Simulation summary

We ran ωB97X-D3(BJ) on the gas-phase ligand exchange Ni(acac)2 + AlH(CH3)2 → NiH(acac) + Al(acac)(CH3)2 (acac: acetylacetonate) and found that its r_Ni–H (new bond in product 1) is 1.53 Å, its Mayer bond order (MBO) of the newly formed Ni–H bond in the first product is 0.98, its Hirshfeld charge of Ni in the first product is 0.32 e, its new Al–O bond length in the second product is 1.85 Å, its Mayer bond order of the new Al-O bond in the second product is 1.34 and its Hirshfeld charge on Al in the second product is 0.50 e.